formula & symmetry & method & bulk modulus B [GPa] & observed \\
\hline
TaTi$_{2}$CN$_{2}$ & #139 & r²SCAN & 308 & - \\
BiCaLi$_{7}$ & #156 & r2SCAN+rVV10 & 18 & - \\
Hf2VCrSi2 & P-4m2 & r²SCAN & 137 & - \\
Cu$_{4}$Ni$_{20}$Ta$_{4}$NaTe$_{4}$ & #139 & r2SCAN+rVV10 & 91 & - \\
Al$_{6}$LiSb$_{6}$Br & #31 & r2SCAN+rVV10 & 47 & - \\
ReW$_{5}$Si$_{12}$ & #67 & r²SCAN & 235 & - \\
Sn$_{3}$Zr$_{2}$Sc$_{3}$ & #193 & r²SCAN & 91 & - \\
Mg$_{4}$CuO$_{5}$ & #2 & r2SCAN+U & 166 & - \\
Fe$_{3}$B$_{2}$O$_{6}$ & #58 & r²SCAN & 146 & - \\
V$_{2}$SnBr$_{6}$ & #2 & r2SCAN+rVV10 & 19 & - \\
NaSc3Ga4Hf2N10 & P3m1 & r²SCAN & 173 & - \\
TaScO$_{4}$ & #119 & r²SCAN & 182 & - \\
Cr$_{3}$In$_{2}$O$_{12}$ & #230 & r²SCAN & 44 & - \\
AgLa$_{2}$CsSe$_{4}$ & #160 & r2SCAN+rVV10 & 42 & - \\
Nb$_{6}$Zr$_{7}$N$_{15}$ & #12 & r²SCAN & 230 & - \\
In$_{3}$Te$_{4}$Se & #166 & r2SCAN+rVV10 & 39 & - \\
Zr5ZnSb2 & I4/mcm & r2SCAN+rVV10 & 120 & - \\
CuBaO$_{2}$ & #63 & r2SCAN+U+rVV10 & 92 & CuBaO2 (Im-3m): bulk modulus 114 GPa \\
AgCu$_{5}$Ba$_{4}$ & #38 & GGA-PBEsol & 24 & - \\
Sc$_{4}$La$_{4}$PS$_{10}$Cl & #1 & r²SCAN & 74 & - \\
LiInO2 & Pmm2 & r²SCAN & 119 & - \\
Mo$_{2}$V$_{3}$O$_{12}$ & #60 & r²SCAN & 82 & - \\
Zn$_{3}$Pd$_{4}$Ti & #229 & r²SCAN & 157 & - \\
Ti2WO7 & C2/m & r2SCAN+U & 155 & - \\
BeCd$_{3}$S$_{4}$ & #121 & r²SCAN & 68 & - \\
CuP$_{2}$O$_{6}$ & #15 & r²SCAN & 41 & - \\
Lu5Cu4Zr10N20 & C2/m & r²SCAN & 177 & - \\
RhAlO$_{3}$ & #194 & r²SCAN & 246 & - \\
ZrCr$_{2}$Te$_{4}$ & #157 & r2SCAN+rVV10 & 50 & - \\
Hf$_{6}$C$_{5}$As$_{2}$ & #164 & r2SCAN+rVV10 & 204 & - \\
CuEuSb & #194 & r2SCAN+rVV10 & 59 & - \\
Cu$_{3}$RhMg$_{2}$ & #166 & r²SCAN & 120 & - \\